DFT results

## hexagonal Nb4InC3 in P63/mmc, No. 194, -1.6% strain applied along the [0001] axis
DFT-PBEsol results
mean atomic volume: 13 Å³/atom

## tetragonal Pb2ZrSnO6 in P4/mmm, No. 123
DFT-PBE results
CBM effective mass: 0.28 mₑ

## HfNb2N3 in I4/mmm
DFT-PBEsol results
mean atomic volume: 11 Å³/atom

## Zn2TeSe in R-3m
DFT-PBEsol results
density of states N(E) averaged over approximately E_F ± 0.2 eV: 0.314 states/eV per atom
⟨v_F⟩: 6.285 10⁵ m/s

## body-centered cubic elemental tantalum
DFT-PBEsol results
density of states N(E) averaged over approximately E_F ± 0.2 eV: 1.305 states/eV per atom
⟨v_F⟩: 6.147 10⁵ m/s

## tetragonal ruthenia in P42/mnm, No. 136
DFT-PBEsol results
c-axis resistivity scaling figure of merit (ρ_0λ): 10.83 10⁻¹⁶ Ω m²

## MoS2, sheet
Stillinger-Weber (force field) results
average in-plane Young's modulus Y_2D: 97.73 N/m

## orthorhombic GeSi3O8 in Immm, No. 71
MACE-MPA-0 (machine-learned potential) results
remark: without LO-TO splitting
highest-frequency Γ mode without LO–TO splitting: 896 cm-1